We ran rev-vdW-DF2 on Au4Cu (I4/mmm, No. 139) (remark: doubtful: it includes the strain energy of another functional's geometry) and found that its E_form is -0.03 eV/atom. We ran r2SCAN+D3(BJ) on a neutral vanadium interstitial in PtV2Se6 (C2/m, No. 12) (supercell size: 27 atoms) and found that its maximum host-atom displacement is 0.143 Å. When neutral V_Al in Mn2AlSi (P4/mmm, No. 123) (supercell size: 32 atoms) is calculated with r²SCAN, the DOS within ~0.4 eV of EF is 0.542 states/eV per atom, the spin polarisation in the vicinity of the Fermi level is -43.46 %, the total magnetization of the cell is 22.23 Bohr magnetons and the largest on-site spin moment is 2.804 Bohr magnetons. We ran r2SCAN+rVV10 on the (0001) surface of AlP3 (R-3m) (9.1 Å film) and found that its γ_surf is 0.47 J/m2. We ran GLLB-SC on GaB2N3 (Amm2, No. 38) and found that its electron effective mass is 0.64 m_0. When Cd_Mg in Mg2TaPt3 (P4/mmm, No. 123) (1 in every 8 substituted) is calculated with PBEsol, the DOS within ~0.4 eV of EF is 0.423 states/eV per atom. When Ba2PI (R-3m) is calculated with vdW-DF3-opt2 (remark: doubtful: it includes the strain energy of another functional's geometry), the E_form is -1.63 eV/atom. When neutral K_i in K2SrSnBr6 (R3, No. 146) (supercell size: 30 atoms) is calculated with HSE06, the computed max. energy gap near EF is 2.702 eV, the computed E_gap (HOMO-LUMO) is 1.251 eV, the total magnetization of the cell is 1 Bohr magnetons and the largest on-site spin moment is 0.397 Bohr magnetons.